Calculated properties

crystal	space group	method	remark	energy of mixing from SiS and GeS in the Imma structure [meV/atom]
SiGeS₂	C2	RPA@r2SCAN	-	-10.24
Si₃GeS₄	C2	HSE06+D3	doubtful: the cell and its end members may not have kept one structure	1.186